formula & space group & system & theory & remark & result & measured \\
\hline
monoclinic MgYAg$_6$ & C2/m & - & optB88-vdW & doubtful: it includes the strain energy of another functional's geometry & ΔH$_f$ -0.22 eV per atom & - \\
monoclinic K$_2$CdSnS$_4$(100) & C2 & film 7.1 angstroms in thickness & r2SCAN meta-GGA & - & surface formation energy 0.26 J/m^2 & - \\
Mg2Si & Fm-3m & - & N12-SX & - & theoretical widest gap in the density of states around E$_F$ 0.377 eV; theoretical energy gap between occupied and unoccupied states 0.377 eV & band gap 0.77 eV (cubic) \\
tetragonal Sc$_2$RuNi(110) & P4/mmm & film 6.7 angstroms in thickness & r2SCAN meta-GGA & - & surface formation energy 1.97 J/m^2 & - \\
rhombohedral PtPd$_2$Te$_3$Se$_3$ & R3 & isolated sheet, 4-layer stack & r2SCAN+rVV10 & - & theoretical VBM–CBM gap 0.00 eV & - \\
HfAsO4F & C2/m & N substituting for O (site 1 of 3), 1 in 16 & DFT (PBEsol) & - & theoretical energy gap between occupied and unoccupied states 0.684 eV & - \\
tetragonal CoPt$_2$Rh$_{12}$ & I4/m & - & HSE06 hybrid DFT & - & magnetic moment per atom 0.21 μB/atom & - \\
monoclinic YScIn$_2$N$_4$ & P2/m & substitutional Ti impurity at the Sc site, sublattice concentration 1/4 & DFT (PBEsol) & doubtful: the moment doesn't fit the electron count, so bands are partly filled on this k-mesh & theoretical widest gap in the density of states around E$_F$ 1.474 eV; theoretical energy gap between occupied and unoccupied states 0.000 eV & - \\
tetragonal Ti$_2$MoNi(110) & P4/mmm & film 6.6 angstroms in thickness & r2SCAN meta-GGA & - & surface formation energy 2.30 J/m^2 & - \\
InGa2Al5N8 & Pmm2 & neutral Ga-on-Al antisite (site 4 of 4), 32-atom cell, from the pure elements & PBEsol+D3(BJ) & doubtful: it includes the strain energy of another functional's geometry & defect formation energy 2.35 eV & - \\
rhombohedral RbScS$_2$(11$\bar{2}$0) & R$\bar{3}$m & film 5.7 angstroms in thickness & DFT (PBEsol) & - & valence band maximum below the vacuum level 4.15 eV & - \\
hexagonal Ta$_4$AlB$_{10}$ & P6/mmm & - & DFT (PBEsol) & - & elastic stiffness constant C$_{33}$ 414.0 GPa; elastic stiffness constant C$_{44}$ 120.8 GPa; isotropic Poisson ratio (VRH) 0.242 & - \\
orthorhombic Ag$_2$Nb$_3$Se$_6$Te & Amm2 & - & HSE06 hybrid DFT & - & DOS within ~0.4 eV of E$_F$ 0.328 states/eV per atom & - \\
monoclinic BiSb$_3$Te$_6$ & Pm & isolated sheet, 2-layer stack & PBE0@PBE & - & EA 3.96 eV & - \\
Ag5SnSe6 & C2/m & (010) surface, 5.8 Å film & r2SCAN meta-GGA & - & theoretical VBM–CBM gap 0.00 eV & - \\
tetragonal Ge$_2$Si(101) & I4$_1$/amd & slab thickness 3.9 Å, H-passivated & HSE06@PBE & - & theoretical smallest valence-to-conduction band gap at the same k-point 2.903 eV & - \\
orthorhombic Zr$_3$PtN(110) & Cmcm & film 6.4 angstroms in thickness & r2SCAN meta-GGA & - & DOS within ~0.2 eV of E$_F$ 0.627 states/eV per atom & - \\
trigonal Hf$_5$Mo$_5$Ge$_6$ & P321 & - & optB88-vdW & - & DOS within ~0.4 eV of E$_F$ 0.684 states/eV per atom & - \\
orthorhombic ordered Mg$_{0.5}$Cd$_{0.5}$O & Pmmn & neutral Cd-on-Mg antisite defect, pure-element reservoirs, 32-atom supercell & DFT (PBEsol) & - & defect formation energy 3.51 eV & - \\
AlB2-type HfB$_2$ & P6/mmm & substitutional Mn impurity at the Hf site, sublattice concentration 1/8 & r2SCAN meta-GGA & - & lattice parameter a 3.123 Å; cell length c 3.466 Å; avg. dopant–NN distance (12 neighbors) 2.491 Å; relative change in volume per atom -1.274 % & - \\
monoclinic PbSnSTe(010) & P2$_1$/m & film 10.8 angstroms in thickness & r2SCAN meta-GGA & - & surface formation energy 0.28 J/m^2 & - \\
monoclinic TaPtGe & P2$_1$/m & - & HSE06 hybrid DFT & - & theoretical VBM–CBM gap 0.00 eV & - \\
trigonal Ba$_3$ScTi$_2$O$_9$ & P$\bar{3}$m1 & neutral Ba vacancy (site 1 of 2), 30-atom supercell & DFT (PBEsol) & - & DOS within ~0.4 eV of E$_F$ 0.593 states/eV per atom; largest atomic spin magnetic moment 0.431 Bohr magnetons & - \\
hexagonal ordered Cs$_{0.5}$Rb$_{0.5}$YSe$_2$(11$\bar{2}$0) & P$\bar{6}$m2 & film 4.2 angstroms in thickness & HSE06 hybrid DFT & - & EA 2.09 eV & - \\
Zr2PdH2 & I4/mmm & (100) surface, 6.3 Å film & PET-MAD-S 1.6 (machine-learned potential) & - & surface formation energy 1.75 J/m^2 & - \\
tetragonal Hf$_3$Cu & P4/mmm & - & PET-OMat-S (machine-learned potential) & - & VRH shear modulus G 55.82 GPa; E$_{Hill}$ 144.2 GPa; elastic stiffness constant C$_{11}$ 187.2 GPa; elastic stiffness constant C$_{12}$ 71.32 GPa; elastic stiffness constant C$_{13}$ 88.62 GPa; elastic stiffness constant C$_{33}$ 164.7 GPa & - \\
L12 PdCu$_3$ & - & substitutional Hf impurity at the Pd site, sublattice concentration 1/8 & DFT (PBEsol) & - & substitution energy E$_{sub}$ 0.32 eV & - \\
tetragonal Ta$_2$Al & I4$_1$/amd & - & HSE06 hybrid DFT & doubtful: the average over energy may be far from the value at the Fermi level itself, and can even change the other way & DOS within ~0.4 eV of E$_F$ 0.358 states/eV per atom & - \\
orthorhombic ScAu$_2$Si(001) & Cmcm & film 10.4 angstroms in thickness & DFT (PBEsol) & - & E$_{vac}$ − E$_F$ 4.87 eV & - \\
monoclinic ordered InSe$_{0.75}$S$_{0.25}$ & Pm & isolated sheet, 2-layer stack & r2SCAN+rVV10 & - & theoretical VBM–CBM gap 1.54 eV & - \\
orthorhombic ordered Mg$_{0.25}$Cd$_{0.5}$Zn$_{0.25}$Te & Pmm2 & neutral Zn vacancy, pure-element reservoirs, 32-atom supercell & vdW-DF2 & doubtful: it includes the strain energy of another functional's geometry & defect formation energy 1.88 eV & - \\
cubic IrRh$_7$ & Fm$\bar{3}$m & neutral Rh vacancy (next to 2 Ir and 10 Rh), 32-atom supercell & r2SCAN meta-GGA & - & mean outward NN displacement Δr around the defect -0.017 Å; largest displacement magnitude among host-lattice atoms 0.024 Å & - \\